Simulation summary

| formula | symmetry | case | theory | result |
|---|---|---|---|---|
| C10H4Cl4N2O2 | C2/c | 4.5 GPa | HSE06+D3(BJ) | theoretical Eg (direct) 3.483 eV |
| Co2Si3W | P-4m2 | - | hybrid DFT (HSE06) | theoretical Eg (direct) 0.897 eV |
| ordered PbSe0.5Te0.5 | - | two-dimensional crystal | DFT (LDA) | theoretical Eg (direct) 0.843 eV |
| CdGa2GeO5 | P3m1 | - | revM11 | theoretical Eg (direct) 7.314 eV |
| AsAuCs3Rb2Sb | R3m | - | DFT (PBEsol) | theoretical Eg (direct) 1.321 eV |
| ordered BaZr0.75Ti0.25O3 | P4/mmm | 2 GPa | r²SCAN+rVV10 | theoretical Eg (direct) 2.411 eV |
| Y5Ga3N8 | C222 | - | TASK | theoretical Eg (direct) 2.026 eV |
| MgSn2O3 | C2/m | -3% biaxial strain in the (001) plane | HSE06+D3 | theoretical Eg (direct) 2.505 eV; mh* (harmonic average over directions) 0.845 m₀; E_strain 17.05 meV atom⁻¹; average in-plane stress (tensile positive) -5.584 GPa |